First-principles data

* In–O bond-breaking reaction of the In2O3 model cluster In(OH)2(H2O)-OIn(OH)2(H2O) with AcOH in water, explicit solvation by 3 further H2O, 1 mol dm⁻³ etchant, mechanism in which the metal first coordinates the new ligand: ωB97M-V/C-PCM//B3LYP-D4 (remark: this method missed its lab check; the metal has fewer neighbors than in many solids, so may react far more easily than its film; the metal may hold too few waters; ωB97M-V's barriers on metals are below measured ones; forms with a further bridge, which can be much lower, were left out) Δ‡G at 25 °C (greatest increase from the reactants or any preceding local minimum) 40.0 kJ mol⁻¹, decadic logarithm of the Eyring–Polanyi rate per bond in s⁻¹ at 25 °C with etchant at 1 mol dm⁻³ 5.8
* F on O's site in amorphous In-Zn oxide (In:Zn = 1:3), mean over sites: HISS (remark: a learned potential made the glass; not checked against measurements; some sites trap no further electrons; some of its traps are shallow in r2SCAN, and may ionise in a larger cell) charge-state transition level (+/-) under the CBM -1.11 eV
* pre-reactive complex for the protonolysis reaction Ti(OH)F3 + H2O → Ti(OH)2F2 + HF in the gas phase, total electron spin 0: r²SCAN-D4//ωB97X-D3(BJ) (remark: not checked against measurements) relative enthalpy ΔH at 298 K (isolated reactants taken as zero) -46.2 kJ mol⁻¹
* an antiparallel bilayer of CdI2-type PbCl2 in AbC AcB stacking, sites lettered from the bottom, anions in capitals: r²SCAN+rVV10 (remark: not checked against measurements) out-of-plane potential difference (top minus bottom, in vacuum) -99.8 mV, atom-averaged electrostatic potential of the upper layer minus that of the lower layer -98.7 mV, sheet density of electrons donated by the lower layer to the upper layer 1.87 ×10¹² cm⁻²
* reaction Al(C2H5)3* → Al(C2H5)2* + C2H5* on Al/Ni-terminated NiAl(110) precovered with 2.4 dmap per nm², 1.64 nm² cell, dmap: 1-dimethylamino-2-propoxide: harmonic transition-state theory on r²SCAN+rVV10//rev-vdW-DF2 (remark: the same calculation in rev-vdW-DF2 missed its lab check on clean surfaces' barriers; it may split as it lands; the layer has a lower arrangement that the search missed; the saddle has no imaginary mode on a rigid slab; may be too fast, as any rise to the separated fragments isn't counted) log10(kf/s⁻¹) at 200 °C 2.8, log10(kf/s⁻¹) at 300 °C 3.8, log10(kf/s⁻¹) at 400 °C 4.6
* a-GaZnO (Ga:Zn = 1:5), Zn atom (with a share of the trapped electrons; neighbours O at 1.89 and 2.11 Å; nearest metal Zn at 2.40 Å; 4.18 Å from the defect) at interstitial H (charge -1; as a hydroxyl; nearest metals Zn at 2.3 Å, Zn at 2.3 Å, Ga at 2.4 Å, Zn at 2.4 Å and Zn at 2.6 Å): LAK on r²SCAN geometries (remark: such values missed their lab check; a learned potential made the glass; it may ionize in a larger cell; metals trap two of the electrons, and in HSE06 such forms are almost never as stable as charge +1; the sign means little, as η is near 1) ⁶⁷Zn NMR quadrupolar coupling parameter C_Q -43.2 MHz, quadrupolar asymmetry parameter ηQ 0.91
* sapphire (Al2O3), substitutional Mg impurity at the Al site, overall spin moment 1 μB when the defect charge is 0, 0 μB when it is -1: HSE06 acceptor ionization energy (0/-) 0.69 eV, charge-state transition level (0/-) under the CBM 7.42 eV [lab value: Al2O3 (sapphire, R-3c): defect level above the valence band = 0.7 eV (single crystal, for Mg, 220 to 300 K, acceptor, thermal energy to free trapped hole, compensated crystals after UV excitation, thermal recombination kinetics)]
* gas-phase dissociative electron attachment e⁻ + Sc(allyl)3 → Sc(allyl)2 + allyl⁻: B2GP-PLYP-D3(BJ)//ωB97X-D3(BJ) (remark: not checked against measurements) thermochemical threshold at 0 K 2.70 eV
* gas-phase Ir(C2H4)(acac) + HI oxidative addition yielding IrH(C2H4)(acac)I, acac: acetylacetonate: ωB97X-D3(BJ) interatomic distance of the former I–H bond in the product 2.97 Å, I–H Mayer bond order in the product (broken bond) 0.04, newly formed Ir–I bond distance in the product 2.58 Å, MBO of the newly formed Ir–I bond in the product 0.90, newly formed Ir–H bond distance in the product 1.52 Å, MBO of the newly formed Ir–H bond in the product 0.95
* RhAl (Pm-3m, No. 221), Sn impurity, element-rich limits at μi = μi(pure element) or where a vacancy formation energy reaches zero, other compounds neglected: optB86b-vdW on r²SCAN geometries (remark: the same calculation in r2SCAN missed its lab check; may not be converged with the cell's size; this route is in doubt) equilibrium activation energy Q for diffusion via Rh vacancies in the Rh-rich limit, measured from its lowest-energy site 9.05 eV, equilibrium Ea for Rh-vacancy-assisted diffusion from the ground-state site, Al-rich 3.85 eV
* Al(N(CH3)2)2Cl(ads) on Ni2Al3(10-11) (Al termination): RPBE//rev-vdW-DF2 (remark: the same calculation in rev-vdW-DF2 missed its lab check on binding energies) harmonic-oscillator adsorption free energy at 10 Pa, 200 °C -0.30 eV, harmonic-oscillator adsorption free energy at 10 Pa, 300 °C 0.03 eV, harmonic-oscillator adsorption free energy at 10 Pa, 400 °C 0.35 eV
* α-cristobalite SiO2(101) with 4.9 NH2 per nm², etch step (*O)SiF3 + Cl2(g) → *OCl + SiClF3(g) (Cl2 breaking the last Si-O back bond; once the site has reacted with 2 HF), 1.63 nm² cell: r²SCAN+rVV10 (remark: the surface is metastable, as it has a lower form) slab HOMO energy vs. vacuum after reaction, with any gas-phase product removed -6.02 eV, bottom of the slab's unoccupied states relative to vacuum at the end of the step, with any evolved gas removed -2.37 eV, dipole moment change Δμz per cell (z pointing out of the surface, after minus before the step, any volatile product removed) 0.18 e Å
* MoC (P-6m2, No. 187), Na_i diffusion: PBEsol on r²SCAN geometries (remark: not checked against measurements) barrier to migration parallel to the (001) plane 0.70 eV, migration barrier in all three dimensions 1.47 eV, highest saddle-point energy along the Na diffusion path relative to bulk Na 11.37 eV
* SiH4* + F* → SiH3* + HF* on Ir(211) (12.8 F/nm² precoverage), 1.09 nm² surface supercell: r²SCAN+rVV10//rev-vdW-DF2 (remark: not checked against measurements; the layer rearranges into a higher form than its reference, and a lower one may exist; a pose with a barely broken bond is lower; an adsorbed state may be short-lived; it may split as it lands; the products may have a lower form, or attract) reaction energy relative to isolated adsorbed species, without coadsorbate interactions -1.67 eV
* aminated monoclinic HfO2(001), with 3.8 bridging NH2 and 3.8 bridging OH per nm², then modified (added HCl: 1.9 per nm²), recoil ejection of HfCl from the surface, HfCl with its shared ligands kicked outward normal to the surface, its Hf bonded to 6 surface O atoms and its Cl atoms making 1 bonds to surface Hf, Hf 3.18 Å under the uppermost atom, 1.06 nm², 0 K: r2SCAN mean length of its Hf–O bonds with the surface prior to the kick 2.14 Å, pre-recoil Cl–Hf bond distance between the kicked species and the surface 2.62 Å, length of the group's internal Hf-Cl bond before the kick 2.77 Å, Σq_Bader of the group before the kick 1.88 e, net Bader charge of the kicked hafnium atom prior to recoil 2.60 e, pre-recoil average Bader net charge of the hafnium atoms bonded to it 2.61 e
* gaseous styrene: binary-encounter-Bethe (BEB) theory on G0W0 levels//ωB97X-D3(BJ) (remark: this method missed its lab check) maximum of the total ionization cross section σ_ion(E) for electron collisions 19.2 Å²
* (001)-oriented SnF4 surface, reaction Sn* + 4 F* + 2 CH3OH(g) → Sn vacancy + SnF2(OCH3)2(g) + 2 HF(g) at a top Sn atom (originally bonded to 6 F), surface unit cell of 1.65 nm²: rev-vdW-DF2//r²SCAN+rVV10 (remark: r2SCAN+rVV10 missed its lab check on which materials etch) overall reaction energy per atom removed 3.69 eV
* reaction Rh(cyclo[CCHCHCHCH])* → Rh* + cyclo[CCHCHCHCH]* on Si-terminated MnP-type RhSi(011) (axes b < a < c) precovered with 15.2 Si per nm², 1.58 nm² surface supercell: RPBE//rev-vdW-DF2 (remark: the saddle has no imaginary mode on a rigid slab; the surface itself rearranges) reverse activation energy relative to the separately adsorbed products 0.92 eV, transition-state energy relative to that on the clean surface, both referenced to the gas phase -1.35 eV
* cubic Y2O3, vacant Y site next to a substitutional N impurity at the O site, charge +1, C1 symmetry, local vibrational mode: the highest of 3 found about its light atoms: r2SCAN (remark: its lab check passed, but had no case like this; the defect has a further local mode, which wasn't calculated) harmonic ¹⁴N → ¹⁵N isotope shift for the defect N atom -19.8 cm⁻¹
* initially bare 4H-SiC(11-20), after adsorbing 7.5 HCl per nm², 1.07 nm² cell: r²SCAN+rVV10 mean net atomic charge (Bader) of added H with 1 C neighbours 0.09 e, r(H-C), average bond length for added H atoms bonded to 1 C 1.094 Å
* wurtzite AlN, substitutional Re impurity at the Al site, spin magnetic moments of 1 and 0 μB in charge states -1 and -2, respectively, metastable in charge state -1: HISS + one-dimensional multiphonon theory with HSE06 coupling (remark: a lower electronic state was found; such values missed their lab check badly, and real capture can be far faster) electron trapping cross-section at room temperature, direct multiphonon mechanism, trap charge -1 before capture 5.1e-17 cm²
* interstitial H near the interface of HfO2 on In-terminated InAs(001), 7.1 Å into the InAs from interface 2, the lower cation-terminated (001) face of InAs against HfO2, bonded to 1 As at charge +1, bonded to 1 In at charge -1: HSE06 (remark: one site in one model; shallow levels aren't counted; its depth differs with its charge) lowest-energy charge state over the entire InAs bandgap 1 e
* amorphous In-Ga-Zn oxide (In:Ga:Zn = 10:1:1), O atom (bonded to 2 In and 1 Ga; to 3 In and 1 Ga without the defect; 3.24 Å from the defect) at an O vacancy (charge 0; the missing O was bonded to 3 In; nearest metals In at 2.1 Å, In at 2.2 Å, In at 2.8 Å, In at 3.6 Å and In at 3.6 Å): r2SCAN (remark: not checked against measurements; a learned potential made the glass; it may ionize in a larger cell; includes a lasting rearrangement of the glass; with the core hole its sign may differ) O 1s XPS binding energy shift (initial-state approximation) referenced to the mean of all O sites in the defect-free film -0.19 eV, initial-state oxygen 1s core-electron binding energy minus that of the same atom without the defect -0.01 eV
* Int-1 of aqueous Si–N bond breaking in the SiCN model cluster SiF3–N(CH3)2 by HF plus H3O⁺, 3 further explicit waters, etchant at 1 mol/L, its parts already together, associative path; at this point: adduct: B3LYP-D4/C-PCM Si(central)–N(leaving) bond length 1.939 Å
* a-InZnO (In:Zn = 1:2), Zn atom (bonded to 4 O; 3.63 Å from the defect) at an O vacancy (charge +2; the missing O was bonded to 2 In and 2 Zn; nearest metals In at 2.2 Å, Zn at 2.2 Å, In at 2.3 Å, Zn at 2.8 Å and Zn at 3.4 Å): HSE06 on r²SCAN geometries (remark: such values missed their lab check; a learned potential made the glass) ⁶⁷Zn NMR quadrupolar coupling parameter C_Q 15.4 MHz
* nitrogen vacancy near the interface of (1-100)-oriented GaN with SiO2, at a depth of 0.5 Å in the GaN from interface 1, with 3 Ga + 1 Si as nearest neighbors: HSE06 (remark: one site in one model; includes a wider rearrangement of the stack; the carrier is trapped on other atoms nearby; this method missed its lab check) effective correlation energy U_eff at charge state +1 1.59 eV, effective correlation energy U_eff at charge state 0 0.06 eV, effective correlation energy U_eff at charge state -1 1.15 eV
* zinc-blende InP (F-43m, No. 216), interstitial C, net charge +2 per defect, number density 1 x 10^20/cm^3, scattering by free charge carriers excluded: PBEsol (partly with r²SCAN force constants) + T-matrix and Boltzmann transport (remark: the same calculation in r2SCAN missed its lab check on dopants that give free carriers; the defect's scattering is probably a little low; from a small supercell, whose images affect the defect strongly) mean defect-induced phonon scattering rate at 0.5 THz 0.74 ns⁻¹, mean defect-induced phonon scattering rate at 1 THz 190 ns⁻¹, mean defect-induced phonon scattering rate at 1.5 THz 61 ns⁻¹, mean defect-induced phonon scattering rate at 2 THz 67 ns⁻¹, mean defect-induced phonon scattering rate at 3 THz 49 ns⁻¹
* exchange reaction WH3Cl3(g) + SiH4(g) → WH4Cl2(g) + SiH3Cl(g): ωB97X-D3(BJ) reacting W-Cl bond length in reactant 1 2.26 Å, MBO of the reacting W–Cl bond in reactant 1 1.15, Hirshfeld charge of W in the first reactant 0.44 e, length of the reacting Si–H bond in the second reactant 1.48 Å, Mayer bond order of the reacting Si-H bond in the second reactant 0.96, Hirshfeld charge of the silicon atom in the second reactant 0.29 e
* t-Hf0.5Zr0.5O2 (101) slab in vacuum (P42/nmc, 6 cation layers), indices on the 3.6×3.6×5.2 Å cell, Hf/Zr in alternate planes, no passivation, 1 Ca_Hf and 1 V_O per 45 Å² supercell, dopants directly beneath the surface cation layer: one-shot HSE06 on r²SCAN+rVV10 orbitals and geometries (remark: the same calculation in r2SCAN+rVV10 missed its lab check; the doped film is only metastable; the doped film is only metastable with the dopants in the middle; includes a rearrangement of a face with the dopants in the middle) E_seg(Ca) vs. slab center, negative means segregation is favored -0.865 eV per Ca
* antipolar orthorhombic Pbca ZrO2 with a lanthanum cation fraction of 12.5% and a compensating oxygen-vacancy concentration of 3.12% of O sites, lattice-matched to the polar phase's (001) plane under -2% biaxial strain, own minimum-energy orientation, cation disorder from a single Zr28La4O62 SQS: r²SCAN+rVV10 (remark: not checked against measurements) calculated band gap Eg (counting any defect levels) 3.98 eV
* a-GeSe2, reaction Ge-Se + HF → Ge-F + H-Se of one molecule with one Ge-Se bond, single 2.44 Å bond picked for low TS energy, attacked Ge 2-fold coordinated by Se, leaving Se 2-fold coordinated by Ge, bond angle at that Se 94°: rev-vdW-DF2 on r²SCAN+rVV10 geometries (remark: not checked against measurements; a learned potential made the glass) energy of the molecular precursor state relative to the gas-phase molecule plus the empty glass -0.36 eV
* a-InGaZnO4 surface at a coverage of 6.9 OH/nm², those unreacted O-H bonds that were held in place (3 per cell) around the step O-MoO2Cl* + H2O → O-MoO2(OH)* + HCl (earlier: MoO2Cl2 binds at O-H and loses Cl as HCl), 1.2 nm² supercell: finite-field PBEsol (remark: not checked against measurements; one small patch, and a learned potential made the glass; each bond is taken as a local mode) integrated molar absorption coefficient summed over their IR stretching bands (before the step, field normal to the surface) 50 km/mol